Calculated properties

[r2SCAN] NbTa4W4 [I4/mmm, No. 139]: heat of formation = -0.06 eV per atom
[r2SCAN] Co2Y2Zn [C2/c, No. 15]: heat of formation = -0.15 eV per atom
[r2SCAN] CaIrGe [P4/nmm]: heat of formation = -0.73 eV per atom
[r2SCAN] In2LaSn2 [Cmcm, No. 63]: heat of formation = -0.40 eV per atom
[r2SCAN] CuNi9Ti2 [P4/mmm, No. 123]: heat of formation = -0.28 eV per atom
[r²SCAN+rVV10] NaBC6H3F5 [P2_1, No. 4]: heat of formation = -0.72 eV per atom
[r²SCAN+rVV10] C3H2KN5O5 [P2_1/c, No. 14]: heat of formation = -0.37 eV per atom
[r²SCAN+rVV10] ClHOTl2 [P2_1/m, No. 11]: heat of formation = -1.00 eV per atom
[r2SCAN] Al2RhSc [Pnma, No. 62]: heat of formation = -0.87 eV per atom
[r2SCAN] Ag3Sc3Se8Ti [R-3m, No. 166]: heat of formation = -1.24 eV per atom
[r2SCAN] Ru4Sb12Th [Im-3, No. 204]: heat of formation = -0.38 eV per atom
[r2SCAN] In2PtSr5 [Pbam, No. 55]: heat of formation = -0.53 eV per atom
[r2SCAN] B6Mg3Ni20 [Fm-3m, No. 225]: heat of formation = -0.29 eV per atom
[r2SCAN] Mn4Ni15Sb [P4/mmm, No. 123]: heat of formation = -0.18 eV per atom
[r2SCAN] Fe3PtRh2 [P4/mmm, No. 123]: heat of formation = -0.23 eV per atom
[r2SCAN] F8HgNa2Pd [P2/m, No. 10]: heat of formation = -2.07 eV per atom
[r2SCAN] Ba3MgZn3 [Cmcm]: heat of formation = -0.14 eV per atom
[r2SCAN] In2MoNi9 [P4/mmm, No. 123]: heat of formation = -0.06 eV per atom
[r²SCAN+rVV10] Au2SnTe3 [C2/m, No. 12]: heat of formation = -0.03 eV per atom
[r2SCAN] H2O3PTl [Pna2_1, No. 33]: heat of formation = -1.43 eV per atom
[r2SCAN] CaCuSn2 [Immm, No. 71]: heat of formation = -0.38 eV per atom
[r2SCAN] B6LiSi [Cmce, No. 64]: heat of formation = -0.23 eV per atom
[r2SCAN] Au15Ca2Sn2 [R-3m, No. 166]: heat of formation = -0.28 eV per atom
[r²SCAN+rVV10] CdNaSb [Pnma, No. 62]: heat of formation = -0.42 eV per atom
[r²SCAN+rVV10] K2CeYTe4 [P2/m]: heat of formation = -1.66 eV per atom
[r2SCAN] F4LiTlZn [P2_1/m, No. 11]: heat of formation = -2.47 eV per atom
[r2SCAN] Ca2GaGe4Pt3 [P-4m2, No. 115]: heat of formation = -0.73 eV per atom
[r2SCAN] VCr3 [Immm]: heat of formation = 0.03 eV per atom
[r²SCAN+rVV10] Sr8Bi5I [I-4]: heat of formation = -1.25 eV per atom
[r2SCAN] IrLaP2Pd [P4/nmm, No. 129]: heat of formation = -1.19 eV per atom
[r2SCAN] La2NSe [R3m]: heat of formation = -1.83 eV per atom
[r2SCAN] CuLa2Ni [Amm2, No. 38]: heat of formation = -0.20 eV per atom